Calculated properties

B-Nb2O5 [C2/c]
functional: HSE06
calculated least direct gap: 4.25 eV
measured: Nb2O5 (orthorhombic, Pbam): band gap 3.5 eV

AlBY3 [Pm-3m]
functional: r²SCAN
density: 4.01 g/cm³
energy above competing phases: 163 meV/atom
cohesive energy: 4.66 eV/atom
states at Fermi level: 1.04 per eV per atom

AuInTe4Zn2 [I-42m], temperature: 600, bands: hse06, doping: 19
functional: Boltzmann transport with scattering in proportion to the density of states (r2SCAN's bands fitted to HSE06's, with spin-orbit coupling)
Seebeck coefficient with 10¹⁹ electrons per cm³ at 600 K, with scattering in proportion to the density of states: -48 μV/K
Seebeck coefficient with 10¹⁹ holes per cm³ at 600 K, with scattering in proportion to the density of states: 226 μV/K

Bi7TaO16 [P-1]
functional: r²SCAN
volume: 14.2 Å³ per atom

Cs5P3Sn [Pnma]
functional: r²SCAN
net moment: 0.00 μB per atom

BeP2 [I41/a]
functional: r²SCAN
volume: 15.8 Å³ per atom

P3PaSr2 [C2/m], spin polarization neglected
functional: r2SCAN+rVV10
density: 5.20 g/cm³
cohesive energy: 4.99 eV/atom

FeNiSn2Ti2 [P-4m2]
functional: r²SCAN
remark: the magnetic order is undecided
largest atomic moment: 2.22 μB
magnetisation: 0.00 T
size of the spin polarisation at Fermi level: 0.00 %
lead of parallel spins over the best other order: -2 meV per magnetic atom

CoBe4 [I4/m]
functional: r²SCAN
bulk modulus: 156 GPa

O8Pt3Ti [R-3m]
functional: Meep, on r2SCAN with the gap of HSE06
wire-grid extinction ratio at 193 nm: 36.6 dB
wire-grid transmittance at 193 nm: 23 %

Cu2O3 [Fdd2]
functional: r²SCAN
density: 5.89 g/cm³
energy above competing phases: 82 meV/atom

In16O17 [Cm], temperature: 300
functional: r²SCAN
lattice thermal conductivity along c at 300 K by the Boltzmann equation in r2SCAN: 3.17 W/(m K)

K3SbTe3 [P2_13], temperature: 600, bands: hse06, doping: 21
functional: r2SCAN's bands fitted to HSE06's (without spin-orbit coupling)
band gap of the bands used, in HSE06, negative for an overlap: 2.40 eV

B4F25Mg2Sb3 [P3]
functional: r2SCAN+rVV10
shear modulus: 9 GPa
Young's modulus: 25 GPa

Hf3TaN4 [Pm-3m]
functional: r²SCAN
density: 14.15 g/cm³
energy above competing phases: 130 meV/atom
cohesive energy: 7.42 eV/atom
states at Fermi level: 0.33 per eV per atom

Ru2Ir2BeSi2 [Pnma]
functional: PBEsol
energy of formation: -0.57 eV per atom

spinel Al2MgS4
functional: G0W0@r2SCAN
complexity factor of the holes by G0W0: 20.6
hole mass by G0W0, in the lightest direction: 0.96 mₑ
hole mass by G0W0, in the heaviest direction: 0.96 mₑ
assured complexity factor of the holes by G0W0: 20.6
assured density-of-states mass of the holes by G0W0: 6.47 mₑ

B6NiSc4 [Cmmm]
functional: r²SCAN
shear modulus: 136 GPa
Young's modulus: 321 GPa

NbRe4N3 [P-6m2]
functional: r²SCAN
density: 16.20 g/cm³
energy above competing phases: 66 meV/atom
cohesive energy: 6.73 eV/atom
states at Fermi level: 0.29 per eV per atom

GaO4V [R3c]
functional: r²SCAN
density: 3.41 g/cm³
energy above competing phases: 26 meV/atom
cohesive energy: 5.45 eV/atom

CaNb2O6 [C2/m]
functional: r2SCAN+U
shear modulus: 52 GPa
Young's modulus: 133 GPa

LaNb3O14Pb3Ti [P1]
functional: HSE06
calculated band gap: 2.75 eV

InTl [I4_1md]
functional: r²SCAN
net moment: 0.00 μB per atom

As3Li5MgZn [P3m1]
functional: DD-RSH-CAM with spin-orbit coupling
calculated excess of the least direct gap over the band gap by DD-RSH-CAM: 0.00 eV